{"formula": "Ir4Si5", "sg": "P21/m", "case": "Sn substituting for Ir (next to 3 Ir and 7 Si), 1 in 16", "xc": "DFT (PBEsol)", "substitution energy [eV]": 4.01}
{"formula": "BaZrO3", "sg": "Imma", "case": "Ta substituting for Zr, 1 in 8", "xc": "DFT (PBEsol)", "substitution energy [eV]": 1.99}
{"formula": "tetragonal Pt9Zn2Sn", "sg": "P4/mmm", "case": "Au atom occupying a Pt lattice site (Au_Pt) (site 1 of 4), 1 in 18", "xc": "MACE-MPA-0 (machine-learned potential)", "substitution energy [eV]": 0.55}
{"formula": "tetragonal Ti3TaRu2", "sg": "P4/mmm", "case": "Mo atom occupying a Ta lattice site (Mo_Ta), 1 in 4", "xc": "r²SCAN+SOC", "substitution energy [eV]": 0.08}
{"formula": "monoclinic Hg2Zn3Se4Te", "sg": "Cm", "case": "Al atom occupying a Hg lattice site (Al_Hg) (site 2 of 2), 1 in 6", "xc": "HSE06 hybrid DFT", "remark": "doubtful: it includes the strain energy of another functional's geometry", "substitution energy [eV]": -0.75}
{"formula": "GaAl3As3Sb", "sg": "Amm2", "case": "Cd substituting for Al (next to 2 As and 2 Sb), 1 in 12", "xc": "DFT (PBEsol)", "remark": "doubtful", "substitution energy [eV]": 1.06}
{"formula": "tetragonal MgNi2P2", "sg": "I4/mmm", "case": "Pt atom occupying a Ni lattice site (Pt_Ni), 1 in 10", "xc": "r2SCAN meta-GGA", "substitution energy [eV]": 0.42}
{"formula": "Pt2PdAl", "sg": "Fmmm", "case": "Ge substituting for Al, 1 in 8", "xc": "r2SCAN meta-GGA", "substitution energy [eV]": 1.32}